Simulation summary

Q: What does DFT-r2SCAN give for Ta<sub>7</sub>Nb<sub>8</sub>PtC<sub>16</sub> [P-1]?
A: The volume is 11.2 Å³/atom.

Task: estimate the DFT-r2SCAN result for Pr<sub>15</sub>LuI<sub>16</sub>O<sub>80</sub> [C2].
Answer: volume 14.8 Å³/atom